1. reaction Ru(hfac)* + O* → Ru* + CF₃C(O)₂CHC(CF₃)O* on Ru(0001), hfac: hexafluoroacetylacetonate: r2SCAN+rVV10//rev-vdW-DF2 (remark: the same calculation in rev-vdW-DF2 missed its lab check; the saddle is only one stage's, and another may be higher; the barrier may be far too high, as the path may not begin at the reactant's lowest pose; DFT didn't follow the whole path) activation energy relative to the separately adsorbed reactants 1.88 eV
2. the reaction CH2* + O* → CH* + OH* on Ir(100): optB88-vdW//rev-vdW-DF2 (remark: the same calculation in rev-vdW-DF2 missed its lab check; a lower minimum lies just before the saddle) activation energy relative to the separately adsorbed reactants 0.59 eV
3. conversion of adsorbed MoI₄ and adsorbed SiH₃ into adsorbed MoI₃ and adsorbed SiH₃I on Si-terminated Mo₅Si₃(110): optB88-vdW//rev-vdW-DF2 (remark: the same calculation in rev-vdW-DF2 missed its lab check; only an estimate, as no saddle converged) activation energy relative to the separately adsorbed reactants 1.02 eV
4. Langmuir–Hinshelwood step H* + Ti(CH₃)Cl₃* → Ti(CH₃)Cl₂* + HCl* over silicon-terminated C49-TiSi₂(021) (a < c < b cell): rev-vdW-DF2 (remark: this method missed its lab check; an adsorbed state has a lower form, perhaps behind a barrier; only an estimate, as no saddle converged) activation energy relative to the separately adsorbed reactants 0.90 eV
5. surface reaction Ru(CH₃)Cl₃* + H* ⟶ RuCl₃* + CH₄* on the Al/Ru-terminated RuAl(110) slab: r2SCAN+rVV10//rev-vdW-DF2 (remark: the same calculation in rev-vdW-DF2 missed its lab check; the saddle is only one stage's, and another may be higher; DFT didn't follow the whole path; the slab's lower magnetic state isn't used) activation energy relative to the separately adsorbed reactants 1.11 eV
6. reaction Cu(Cp)* + H* → Cu* + CpH* on Al/Cu-terminated θ-CuAl2(101): RPBE//rev-vdW-DF2 (remark: the saddle is only one stage's, and another may be higher; DFT didn't follow the whole path) activation energy relative to the separately adsorbed reactants 0.83 eV
7. Al(N(CH₃)₂)3* + Ti(CH₃)Cl₃* → Al(N(CH₃)₂)3Cl* + Ti(CH₃)Cl₂* on the Al-terminated Al₃Ti(110) surface: rev-vdW-DF2 (remark: this method missed its lab check) activation energy relative to the separately adsorbed reactants 1.34 eV